DFT results

According to CCSD(T)//ωB97X-D3(BJ), the gas-phase dissociative ionization e⁻ + SbOCl3 → SbCl3 + O⁺ + 2 e⁻ (remark: not checked against measurements) has an Eth (thermochemical, 0 K) of 15.96 eV.
According to B2GP-PLYP-D3(BJ)//ωB97X-D3(BJ), the gas-phase dissociative electron attachment e⁻ + MgCl(NHMe) → Mg(NHMe) + Cl⁻ (remark: not checked against measurements) has an Eth (thermochemical, 0 K) of 1.26 eV.
At the ωB97M-V//ωB97X-D3(BJ) level, electron-impact ion-pair formation from gas-phase Zn(SiH₃) giving Zn⁺ + SiH₃⁻ (remark: not checked against measurements) shows an Eth (thermochemical, 0 K) of 8.61 eV.
At the r2SCAN-D4//ωB97X-D3(BJ) level, the gas-phase DI channel e⁻ + HfOI → 2e⁻ + HfI⁺ + O (remark: not checked against measurements) shows an Eth (thermochemical, 0 K) of 14.66 eV.
According to r2SCAN-D4//ωB97X-D3(BJ), the gas-phase dissociative ionization e⁻ + LaCl3(C2H4) → LaCl3 + C2H4⁺ + 2 e⁻ (remark: not checked against measurements) has an Eth (thermochemical, 0 K) of 10.83 eV.
At the r2SCAN-D4//ωB97X-D3(BJ) level, the gas-phase ion-pair formation e⁻ + In(OAc)3 → In(OAc)2⁺ + OAc⁻ + e⁻ (remark: not checked against measurements) shows an Eth (thermochemical, 0 K) of 7.89 eV.
According to ωB97M-V//ωB97X-D3(BJ), the gas-phase ion-pair formation e⁻ + ZnMe(OEt) → ZnMe⁻ + OEt⁺ (rearranged) + e⁻ (remark: not checked against measurements) has an Eth (thermochemical, 0 K) of 9.14 eV.
At the CCSD(T)//ωB97X-D3(BJ) level, the EI fragmentation Pd(OH)₂ + e⁻ → [OH]⁺ + Pd(OH) + 2e⁻ (gas phase) (remark: not checked against measurements) shows an Eth (thermochemical, 0 K) of 15.42 eV.
According to r2SCAN-D4//ωB97X-D3(BJ), the gas-phase dissociative ionization e⁻ + Hf(SiH3)(OMe)3 → Hf(OMe)3 + SiH3⁺ + 2 e⁻ (remark: not checked against measurements) has an Eth (thermochemical, 0 K) of 11.06 eV.
According to r2SCAN-D4//ωB97X-D3(BJ), the gas-phase dissociative ionization e⁻ + TaF5(NMe3) → TaF5 + NMe3⁺ + 2 e⁻ (remark: not checked against measurements) has an Eth (thermochemical, 0 K) of 8.84 eV.
According to ωB97M-V//ωB97X-D3(BJ), the gas-phase dissociative electron attachment e⁻ + CHFClBr → CFClBr⁻ + H (remark: not checked against measurements) has an Eth (thermochemical, 0 K) of 1.91 eV.
At the B2GP-PLYP-D3(BJ)//ωB97X-D3(BJ) level, electron-impact ion-pair formation from gas-phase Cu(NH₂) giving Cu⁺ + NH₂⁻ (remark: not checked against measurements) shows an Eth (thermochemical, 0 K) of 9.72 eV.